Simulation summary

When the (110) face of sinoite (Si2N2O) (4.7 Å film) is calculated with PBE0@PBE, the electron affinity is 2.53 eV. When NbTi7C4 (space group R3m) is calculated with SevenNet-l3i5 (machine-learned potential), the formation energy is -0.68 eV/atom. We ran DFT-PBEsol on a neutral Pd antisite on the Ni site (next to 7 Ni and 5 Pd) in NiPd (space group C2/m) (24-atom cell) and found that its density of states within about 0.4 eV of the Fermi level is 1.429 states/eV per atom, its spin polarisation near the Fermi level is -55.09 %, its net spin moment of the cell is 12.26 μB and its largest spin moment on one atom is 0.842 μB. When Zr6CN5 (space group C2/m) is calculated with MACE-MPA-0 (machine-learned potential), the shear modulus (Hill average) is 145.4 GPa and the Young's modulus (Hill average) is 365.2 GPa. We ran DFT-PBE on SnTiPbBaO6 (space group Pm) and found that its electron effective mass is 0.53 m_e. We ran HSE06@PBE on a (110)-oriented CdTe surface (11.7 Å film) and found that its electron affinity is 3.79 eV. As measured, CdTe (cubic, F-43m) has an electron affinity of 4.28 eV. We ran DFT-PBE on Ga substituting for Be in α-quartz BeF2 (space group P3121) (1 in 9) and found that its net spin moment of the cell is 1 μB and its largest spin moment on one atom is 0.165 μB. We ran rev-vdW-DF2 on a free-standing 2D crystal of GeBi2Te4 (space group R-3m) (1 layer) and found that its mean distance to the nearest neighbour is 3.038 Å, its height between the outermost atoms is 11.08 Å and its lattice constant a is 4.333 Å. We ran mBJ on Sc2InAlN4 (space group Pmm2) and found that its electron effective mass is 0.69 m_e. When Mo2TiHfSi4 (space group C2/m) is calculated with DFT-r2SCAN, the shortest distance between two atoms is 2.484 Å. We ran DFT-PBE on CsVAs2Te7 (space group C2) and found that its volume is 42.9 Å³/atom. When YAl3P2N2 (space group Cm) is calculated with vdW-DF-C09, the formation energy is -1.06 eV/atom. We ran DFT-r2SCAN on a (11-20)-oriented CuPt-ordered In2PAs surface (4.2 Å film) and found that its electron affinity is 3.49 eV. We ran HSE06@PBE on YAl2N3 (space group P21/m) and found that its theoretical band gap is 2.76 eV. We ran MACE-MPA-0 (machine-learned potential) on Pb incorporated on the Bi sublattice in TaBiS4 (space group P-6m2) (1 in 4) (remark: doubtful: it includes the strain energy of another functional's geometry) and found that its substitution energy is -0.06 eV. When a (010)-oriented TiHfO4 surface (space group P2_1/m) (5.5 Å film) is calculated with HSEsol (remark: doubtful: the cell's symmetry or starting geometry may have kept it from a lower structure), the theoretical band gap is 5.24 eV. Experimentally, TiHfO4 (orthorhombic, Pbcn) has an optical gap of 3.42 eV (film, annealed, indirect allowed transition, XPS Hf:Ti 0.38:0.62, optical absorption).